Si, interstitial yttrium (Y_i), net spin 2 μB at charge +1 and 3 μB at charge 0 by HISS (remark: the spin is unsure; such values missed their lab check) -> relaxation energy in charge state +1, from the equilibrium geometry of charge state 0 0.06 eV, electron–phonon coupling strength (Huang–Rhys factor) in charge state +1, from the geometry of charge state 0 2.2, effective vibrational quantum ħΩ at charge +1 along the generalized coordinate Q between charge states +1 and 0 29 meV, relaxation energy in charge state 0, from the equilibrium geometry of charge state +1 0.05 eV, electron–phonon coupling strength (Huang–Rhys factor) in charge state 0, from the geometry of charge state +1 1.9, effective vibrational quantum ħΩ at charge 0 along the generalized coordinate Q between charge states +1 and 0 28 meV
beta-Si3N4 [#176], magnesium–vacancy defect pair (Mg_Si–v_N), on the N site with 3 Si neighbours at a mean 1.74 Å, net spin 1 μB at charge -2 and 0 μB at charge -3 by HISS (remark: the pair isn't bound at some charges; such values missed their lab check) -> relaxation energy in charge state -2, from the equilibrium geometry of charge state -3 0.87 eV, electron–phonon coupling strength (Huang–Rhys factor) in charge state -2, from the geometry of charge state -3 14, effective vibrational quantum ħΩ at charge -2 along the generalized coordinate Q between charge states -2 and -3 52 meV, relaxation energy in charge state -3, from the equilibrium geometry of charge state -2 0.87 eV, electron–phonon coupling strength (Huang–Rhys factor) in charge state -3, from the geometry of charge state -2 14, effective vibrational quantum ħΩ at charge -3 along the generalized coordinate Q between charge states -2 and -3 54 meV